First-principles data

Formula	Space group	Functional	Result
BiZnO3	R3	derived from AMSET without the carriers' screening of phonons (r2SCAN's bands fitted to HSE06's, with spin-orbit coupling), and from the phonons' Boltzmann equation (r2SCAN)	n-type zT_max at 900 K with κ_lat extrapolated from 300 K 0.262
(0001)-oriented Bi4GeSe7 surface	P-3m1, no. 164	DFT (r2SCAN)	surface energy σ 0.04 J/m²